Calculated properties

| formula | space group | theory | result |
|---|---|---|---|
| tetragonal Mn<sub>2</sub>NbGa | P4/mmm | DFT (r2SCAN) | m(Mn) 3.14 μB; m(Nb) -1.05 μB; m(Ga) -0.10 μB |
| cubic Na<sub>2</sub>LiCrH<sub>6</sub> | Fm-3m | DFT (r2SCAN) | ⟨q<sub>Bader</sub>⟩(Na) 0.86 e; ⟨q<sub>Bader</sub>⟩(Li) 0.88 e; ⟨q<sub>Bader</sub>⟩(Cr) 1.22 e; ⟨q<sub>Bader</sub>⟩(H) -0.64 e |